free-standing (101)-oriented anatase TiO₂ film (I41/amd, 6 cation layers thick), 2×1 cell, bare, doped with 1 Ca for Ti and 1 O vacancy per 39 Å² cell, dopants in the second cation layer
functional: LDA on r2SCAN+rVV10 geometries
remark: not checked against measurements
solution energy (taking up rock-salt CaO and giving off rutile TiO2): 1.362 eV per Ca
doping-induced change in the vacuum level difference (dopant-side surface minus opposite surface): -0.03 eV